Calculated properties

NaSbSe2 (space group C2/c), (010) surface / DFT (r2SCAN) / specific surface energy 0.22 J/m2
SnSb2Te4 (space group R-3m), (01-18) surface / r²SCAN+rVV10 / specific surface energy 0.42 J/m2
Nb3 O12 Sr4 Ti1 (space group Im-3m), (100)-oriented surface / DFT (r2SCAN) / specific surface energy 1.28 J/m2
zinc-blende GaSb (space group F-43m), (110)-oriented surface / r²SCAN+rVV10 / specific surface energy 0.69 J/m2
Li3 Mo4 S14 Sc3 (space group P1), (001)-oriented surface / DFT (r2SCAN) / specific surface energy 0.07 J/m2
Nb8 Zr1 (space group R-3), (2-1-13)-oriented surface / DFT (r2SCAN) / specific surface energy 2.09 J/m2
B2 Co1 O6 Sc1 (space group R-3), (10-17)-oriented surface, non-spin-polarized / DFT (r2SCAN) (remark: may be polar) / specific surface energy 1.81 J/m2
MgSi10C10 (space group P3m1), (11-21) surface / DFT (r2SCAN) (remark: may be polar) / specific surface energy 2.88 J/m2